DFT results

| Compound | Space group | Case | Functional | Result |
|---|---|---|---|---|
| MoAu₃ | No. 166 | - | HSEsol | elastic stiffness c33 279.9 GPa; elastic stiffness c44 35.81 GPa; Hill-averaged Poisson ratio 0.425; isotropic aggregate V_P 3.753 km s⁻¹; transverse wave speed c_T in a polycrystalline solid 1.359 km s⁻¹; Debye temperature from elastic constants 181.0 K |
| CuNb₂Sb₃ | No. 115 | - | GGA-PBEsol | elastic stiffness c33 247.7 GPa; elastic stiffness c44 86.66 GPa; Hill-averaged Poisson ratio 0.246; isotropic aggregate V_P 5.274 km s⁻¹; transverse wave speed c_T in a polycrystalline solid 3.059 km s⁻¹; Debye temperature from elastic constants 376.7 K |
| CaH2Se2 | P-3m1 | - | rVV10 | elastic stiffness c33 22.62 GPa; elastic stiffness c44 10.01 GPa; Hill-averaged Poisson ratio 0.314 |
| Ta2PdSb3 | P-4m2 | on the lattice of Hf2PdSb3 | r²SCAN | elastic stiffness c33 170.3 GPa; elastic stiffness c44 41.03 GPa; Hill-averaged Poisson ratio 0.291; isotropic aggregate V_P 3.854 km s⁻¹; transverse wave speed c_T in a polycrystalline solid 2.091 km s⁻¹; Debye temperature from elastic constants 247.7 K |
| ordered Mg₀.₅Hg₀.₅Se | No. 187 | - | GGA-PBEsol | elastic stiffness c33 67.59 GPa; elastic stiffness c44 15.67 GPa; Hill-averaged Poisson ratio 0.389; isotropic aggregate V_P 3.417 km s⁻¹; transverse wave speed c_T in a polycrystalline solid 1.456 km s⁻¹; Debye temperature from elastic constants 164.5 K |
| Hf₄MoN₄ | No. 87 | at the lattice parameters of Hf₄ZrN₄ | r²SCAN | elastic stiffness c33 521.6 GPa; elastic stiffness c44 129.9 GPa; Hill-averaged Poisson ratio 0.238; isotropic aggregate V_P 5.464 km s⁻¹; transverse wave speed c_T in a polycrystalline solid 3.204 km s⁻¹; Debye temperature from elastic constants 450.0 K |
| TaPd₈ | No. 139 | - | HSE | elastic stiffness c33 241.3 GPa; elastic stiffness c44 94.29 GPa; Hill-averaged Poisson ratio 0.333; isotropic aggregate V_P 4.742 km s⁻¹; transverse wave speed c_T in a polycrystalline solid 2.373 km s⁻¹; Debye temperature from elastic constants 321.3 K |
| ZrCu₆Al | No. 123 | at the lattice parameters of ZrPt₆Al | GGA-PBEsol | elastic stiffness c33 80.02 GPa; elastic stiffness c44 36.62 GPa; Hill-averaged Poisson ratio 0.370 |
| Pt3Zn4 | R-3m | - | HSE | elastic stiffness c33 194.2 GPa; elastic stiffness c44 20.13 GPa; Hill-averaged Poisson ratio 0.388; isotropic aggregate V_P 3.826 km s⁻¹; transverse wave speed c_T in a polycrystalline solid 1.635 km s⁻¹; Debye temperature from elastic constants 220.3 K |
| LiCa₂CuO₄ | No. 123 | - | N12 | elastic stiffness c33 213.5 GPa; elastic stiffness c44 32.27 GPa; Hill-averaged Poisson ratio 0.284; isotropic aggregate V_P 6.891 km s⁻¹; transverse wave speed c_T in a polycrystalline solid 3.787 km s⁻¹; Debye temperature from elastic constants 560.9 K |
| KScSSe | R3m | - | r²SCAN | elastic stiffness c33 87.79 GPa; elastic stiffness c44 31.19 GPa; Hill-averaged Poisson ratio 0.235; isotropic aggregate V_P 5.267 km s⁻¹; transverse wave speed c_T in a polycrystalline solid 3.100 km s⁻¹; Debye temperature from elastic constants 351.8 K |
| La₄Zn₂Ga | No. 166 | - | GGA-PBEsol | elastic stiffness c33 85.87 GPa; elastic stiffness c44 12.70 GPa; Hill-averaged Poisson ratio 0.354; isotropic aggregate V_P 3.052 km s⁻¹; transverse wave speed c_T in a polycrystalline solid 1.452 km s⁻¹; Debye temperature from elastic constants 161.4 K |
| NbIr₃ | No. 194 | - | HSE | elastic stiffness c33 733.2 GPa; elastic stiffness c44 188.9 GPa; Hill-averaged Poisson ratio 0.245; isotropic aggregate V_P 5.843 km s⁻¹; transverse wave speed c_T in a polycrystalline solid 3.395 km s⁻¹; Debye temperature from elastic constants 458.9 K |
| MgAs₂O₆ | No. 162 | - | vdW-DF2 | elastic stiffness c33 172.3 GPa; elastic stiffness c44 53.47 GPa; Hill-averaged Poisson ratio 0.253; isotropic aggregate V_P 6.933 km s⁻¹; transverse wave speed c_T in a polycrystalline solid 3.989 km s⁻¹; Debye temperature from elastic constants 596.6 K |
| V2NbCu3 | P4/mmm | on the lattice of V2NbIr3 | HSE | elastic stiffness c33 161.0 GPa; elastic stiffness c44 72.54 GPa; Hill-averaged Poisson ratio 0.360; isotropic aggregate V_P 4.928 km s⁻¹; transverse wave speed c_T in a polycrystalline solid 2.302 km s⁻¹; Debye temperature from elastic constants 319.1 K |
| FeRh₂Ga₃ | No. 123 | at the lattice parameters of FeRh₂Al₃ | HSE | elastic stiffness c33 390.1 GPa; elastic stiffness c44 116.8 GPa; Hill-averaged Poisson ratio 0.292; isotropic aggregate V_P 6.146 km s⁻¹; transverse wave speed c_T in a polycrystalline solid 3.333 km s⁻¹; Debye temperature from elastic constants 477.3 K |